Calculated properties

Calculations on the (010) facet of Nb$_2$Sn$_3$ (space group Cmce) (10.1 Å thick) with HSE06 (remark: doubtful: it includes the strain energy of another functional's geometry) yield a surface energy γ of 1.13 J/m^2.
With LDA, we obtain for the (010) facet of SnGeTe$_3$ (space group Ima2) (18.9 Å thick) a surface energy γ of 0.22 J/m^2.
With vdW-DF2, we obtain for the (010) surface of Sc3AsSe2 (space group C2/m) (11.5 Å film) (remark: doubtful: it includes the strain energy of another functional's geometry) a surface energy γ of 1.03 J/m^2.
With HSE06, we obtain for the (010) facet of Bi$_3$AsS$_3$ (space group P2$_1$/m) (6.2 Å thick) a surface energy γ of 0.54 J/m^2.
With HSE03, we obtain for the (11$\bar{2}$0) facet of FrK$_2$H$_3$ (space group P$\bar{3}$m1) (8.3 Å thick) (remark: doubtful: it includes the strain energy of another functional's geometry) a surface energy γ of 0.22 J/m^2.
Calculations on the (010) surface of Pd3Ag4 (space group Immm) (9.9 Å film) with PBEsol yield a surface energy γ of 1.51 J/m^2.
With PBEsol, we obtain for the (0001) facet of Ni3Sn-type Ni$_3$In (10.4 Å thick) a surface energy γ of 1.78 J/m^2.
With optB88-vdW, we obtain for the (010) facet of Pt$_5$In (space group Cmmm) (11.9 Å thick) (remark: doubtful: it includes the strain energy of another functional's geometry) a surface energy γ of 2.11 J/m^2.
With BEEF-vdW, we obtain for the (100) facet of CaNiAsN (space group P4/nmm) (3.7 Å thick) (remark: doubtful: it includes the strain energy of another functional's geometry) a surface energy γ of 0.95 J/m^2.
Calculations on the (111) facet of Fe$_3$As (space group Pm$\bar{3}$m) (4.1 Å thick) with HSEsol (remark: doubtful: it includes the strain energy of another functional's geometry) yield a surface energy γ of 1.53 J/m^2.
Calculations on the (110) facet of ScIrCoGa (space group F$\bar{4}$3m) (8.6 Å thick) with LDA (remark: doubtful: it includes the strain energy of another functional's geometry) yield a surface energy γ of 2.21 J/m^2.
Calculations on the (101) facet of Cr$_5$Al (space group P4/mmm) (10.9 Å thick) with PET-OMat-S (machine-learned potential) yield a surface energy γ of 2.83 J/m^2.
Calculations on the (110) facet of RhPdZnGa (space group P4mm) (10.7 Å thick) with r²SCAN yield a surface energy γ of 1.36 J/m^2.
With PBEsol, we obtain for the (001) surface of TaPt2 (space group Cmcm) (7.1 Å film) a surface energy γ of 2.04 J/m^2.
Calculations on the (001) facet of LaO$_3$ (space group Cmcm) (8.3 Å thick) with r²SCAN+SOC (remark: doubtful: it includes the strain energy of another functional's geometry) yield a surface energy γ of 0.64 J/m^2.
With EAM (force field), we obtain for the (110) facet of TaAu$_5$ (space group P4/mmm) (4.1 Å thick) a surface energy γ of 1.17 J/m^2.